First-principles data

fcc Ir (Fm-3m); LAK; magnetization M 0.0 μB per atom
titanium(II) bromide (P$\bar{3}$m1, No. 164); optB88-vdW (remark: in its own antiferromagnetic order); magnetization M 0.0 μB per atom
C15 LaPt$_{2}$; r²SCAN+D4; magnetization M 0.0 μB per atom
O3-LiVO$_{2}$; r²SCAN+D3 (remark: in its own antiferromagnetic order); magnetization M 0.0 μB per atom